According to PBEsol, a two-dimensional (2D) nanosheet of MoSe2 has a work function of 5.1 eV.
According to PBEsol, Al4BiP2Sb (Pmm2) (-1.2% uniaxial deformation along [010]) has a lattice constant a of 4.134 Å, a lattice constant b of 8.167 Å, a lattice constant c of 5.898 Å, a density of 4.174 g/cm³, a mean distance to the nearest neighbour of 2.478 Å and a shortest distance from Bi to its first shell of neighbours of 2.666 Å.
At the rigid-ion Morse (force field) level, rutile O2Sn (sheared by +0.75% between the [100] and [001] axes) shows an energy relative to the unstrained cell of 0.264 meV/atom and a shear stress of 0.941 GPa.
At the PBEsol level, F2GeNi2O4 (Pnma) shows a volume of 10 Å³/atom.
According to PBE+D3(BJ), Cl4I4SbV (Pmmm) has a density of states within about 0.2 eV of the Fermi level of 0.386 states/eV per atom, a spin polarisation near the Fermi level of 34.42 % and a largest spin moment on one atom of 1.045 μB.
According to LDA, CoCuP2Y (I-4m2) has a density of states within about 0.2 eV of the Fermi level of 0.339 states/eV per atom.
At the PBEsol level, Nb3AlC2 (P63/mmc) shows a density of states within about 0.4 eV of the Fermi level of 0.289 states/eV per atom.
At the mBJ level, GeSi (P3m1) shows a calculated band gap of 1.2 eV. Experiment gives Si0.5Ge0.5 (alloy, amorphous) an optical gap of 1.43 eV (film, hydrogenated a-Si,Ge:H, about 50 at.% Ge, magnetron sputtered, Tauc plot).